Simulation summary

| formula | space group | system | method | electronic DOS in a window of about ±0.4 eV centered on the Fermi energy [states/eV per atom] |
|---|---|---|---|---|
| Ta3PbS6 | P6_3/mcm | Sb replacing Ta (SbTa) (site 1 of 2), 1 out of 12 | GAM | 0.318 |